First-principles data

Within r2SCAN, Ag3CaGe2 (space group Imma) is found to have a magnetic moment per atom of 0.00 μB per atom.
Within r2SCAN, HfTaFe4 (space group F-43m) is found to have a V/N of 13.9 Å³ per atom.